DFT results

hexagonal LaIr3Ga2 (P6/mmm, no. 191) | r²SCAN | B0: 183 GPa
monoclinic YNi2B2 (C2/c, no. 15) | r²SCAN | B0: 173 GPa
YNi3Si2 (P6/mmm) | r²SCAN | B0: 165 GPa
HfZrIn2 (P4/mmm) | r²SCAN | B0: 104 GPa
hexagonal Sc6FeIn2 (P-62m, no. 189) | r²SCAN | B0: 68 GPa
tetragonal Mn2Co2Ni2InAl (P-4m2, no. 115) | r²SCAN | B0: 161 GPa
rhombohedral potassium metaantimonate (R-3, no. 148) | r²SCAN | B0: 77 GPa
orthorhombic AgNiSnS4 (Imma, no. 74) | r²SCAN | B0: 80 GPa
hexagonal HoPdTl (P-62m, no. 189) | r²SCAN | B0: 95 GPa
hexagonal MnCu6Al (P-6m2, no. 187) | r²SCAN | B0: 145 GPa
cubic MnRuIrGe (F-43m, no. 216) | r²SCAN | B0: 239 GPa
monoclinic boron sulfide (Cc, no. 9) | r²SCAN | B0: 86 GPa